Q: What does transition-state theory on optB88-vdW//r2SCAN+rVV10 give for the reaction [C4H10O3Si]H* + Hf(NMe2)4 → [C4H10O3Si]Hf(NMe2)3* + HNMe2 (Hf(NMe2)4 = tetrakis(dimethylamido)hafnium) at a full inhibitor layer of butyltrihydroxysilane (bound by Si(nBu)(OH)3 → SiC4H11O3* + ½ H2; 5.4 per nm²), less one molecule per cell, on clean (110) facet of W (surface cell area 1.48 nm², p = 10 Pa) (remark: not checked against measurements; the reference layer relaxed to a lower form; with estimated vibrations)?
A: The log10 of the net rate per site in s⁻¹, ignoring competing reactions (150 °C) is -12.3, the log10 of the net rate per site in s⁻¹, ignoring competing reactions (250 °C) is -11.3 and the log10 of the net rate per site in s⁻¹, ignoring competing reactions (350 °C) is -10.5.

Task: estimate the transition-state theory on HSE06-D3(BJ)//r2SCAN+rVV10 result for the reaction O-H* + HfCp(NMe2)3 → O-Hf(C5H5)(NMe2)2* + HNMe2 (HfCp(NMe2)3 = (cyclopentadienyl)tris(dimethylamido)hafnium) at a full inhibitor layer of 1-hexyne (bound by BuCCH + OH* → C6H9* + H2O; 5.0 per nm²), less one molecule per cell, on amorphous HfO2 with 6.7 OH per nm² (1.19 nm² cell, gas at 10 Pa) (remark: not checked against measurements; from a constrained structure, not a true saddle; one patch of a glass that a learned potential made; with estimated vibrations).
Answer: Arrhenius activation energy of the reaction from the adsorbed state (250 °C) 3.62 eV, log10 of the rate constant of the reaction from the adsorbed state in s⁻¹ (250 °C) -26.8 and log10 of the reaction probability per collision (250 °C) -39.1

Task: estimate the transition-state theory on r2SCAN+rVV10 result for diethylzinc adsorbed on a full inhibitor layer of butanethiol (bound by BuSH → C4H9S* + ½ H2; 5.9 per nm²), less one molecule per cell, on clean (110) facet of Mo (surface cell area 1.54 nm², p = 10 Pa) (remark: not checked against measurements; with estimated vibrations).
Answer: log10 of the equilibrium fractional coverage by the intact molecule, ignoring reactions (250 °C) -10.2

Task: estimate the transition-state theory on rev-vdW-DF2//r2SCAN+rVV10 result for HfCl4 adsorbed on a full inhibitor layer of phenol (bound by phenol + OH* → C6H5O* + H2O; 4.1 per nm²), less one molecule per cell, on amorphous SiO2 with 4.1×10¹⁴ OH/cm² (surface cell area 1.45 nm²) (remark: not checked against measurements; one patch of a glass that a learned potential made; the slab has a lower form; with estimated vibrations).
Answer: Arrhenius activation energy of molecular desorption (250 °C) 0.41 eV, log10 of the rate constant of molecular desorption in s⁻¹ (150 °C) 11.5 and log10 of the rate constant of molecular desorption in s⁻¹ (250 °C) 12.5

Task: estimate the optB88-vdW//r2SCAN+rVV10 result for the reaction CCTBA → C12H9Co2O6* + H* (by C-H scission; CCTBA = dicobalt hexacarbonyl tert-butylacetylene) at a full inhibitor layer of butanethiol (bound by BuSH → C4H9S* + ½ H2; 5.7 per nm²), less one molecule per cell, on clean (0001) facet of Ru (surface cell area 1.57 nm²) (remark: not checked against measurements).
Answer: reaction energy (from the separated reactants to the adsorbed products) 1.44 eV

Task: estimate the transition-state theory on rev-vdW-DF2//r2SCAN+rVV10 result for the reaction HfCp(OMe)3 → Hf(OMe)3* + C5H5* (HfCp(OMe)3 = (cyclopentadienyl)trimethoxohafnium) at a full inhibitor layer of aniline (bound by aniline → C6H6N* + ½ H2; 5.4 per nm²), less one molecule per cell, on clean (111) facet of Cu (surface cell area 1.48 nm², p = 10 Pa) (remark: not checked against measurements; from a constrained structure, not a true saddle; the top may be a constrained point on the way into the layer; with estimated vibrations).
Answer: Arrhenius activation energy of the reaction from the adsorbed state (250 °C) 2.02 eV, log10 of the rate constant of the reaction from the adsorbed state in s⁻¹ (250 °C) -8.6, log10 of the reverse rate constant in s⁻¹ (250 °C) 2.7 and log10 of the forward rate per site in s⁻¹, ignoring the reverse reaction (250 °C) -19.1

Q: What does optB88-vdW//r2SCAN+rVV10 give for tricarbonyl(trimethylenemethane)ruthenium adsorbed on a full inhibitor layer of (dimethylamino)trimethylsilane (bound by SiMe3(NMe2) → SiMe3(NMe2)*; 0.9 per nm²) on amorphous Al2O3 with 7.2 F per nm² (1.11 nm² cell) (remark: not checked against measurements; one patch of a glass that a learned potential made; the slab has a lower form)?
A: The molecular adsorption energy (negative if bound) is -1.09 eV.

Q: What does HSE06-D3(BJ)//r2SCAN+rVV10 give for the reaction Ge-H* + MoOCl4 → Ge-Cl* + MoHOCl3 on Ge(100)-(2×1), with one H on each dimer atom (1.28 nm² cell) (remark: r2SCAN+rVV10 missed its lab check on barriers)?
A: The transition-state energy (relative to the separated reactants) is -0.28 eV.